{"formula": "rock salt indium monoselenide", "case": "vanadium replacing In, with 12.5% vanadium", "xc": "PBEsol", "remark": "doubtful", "density of states within about 0.4 eV of the Fermi level [states/eV per atom]": 0.390, "net spin moment of the cell [μB]": 1.858}
{"formula": "Y2Sn3Si", "sg": "C2221", "xc": "HSE06", "density of states within about 0.4 eV of the Fermi level [states/eV per atom]": 0.371}